First-principles data

cyclo[C(CH$_{2}$CH$_{3}$)(O)CCHCHCHCH]* + O* → cyclo[C(CH$_{2}$CH$_{3}$)(O)CCCHCHCH]* + OH* on Mo(321) by harmonic transition-state theory on optB88-vdW//rev-vdW-DF2 (remark: the same calculation in rev-vdW-DF2 missed its lab check on barriers) => log10(k$_{f}$/s⁻¹) at 200 °C, per site at unit coverages 0.6, log10(k$_{f}$/s⁻¹) at 300 °C, per site at unit coverages 3.0, log10(k$_{f}$/s⁻¹) at 400 °C, per site at unit coverages 4.6, log10 of the reverse rate constant in s⁻¹ at 300 °C, per site at unit coverages 2.6